First-principles data

r²SCAN+rVV10 run on tetragonal Cd1 F35 K17 Mg9 O1 (space group I4mm) finished: shear modulus = 29 GPa, Young's modulus = 75 GPa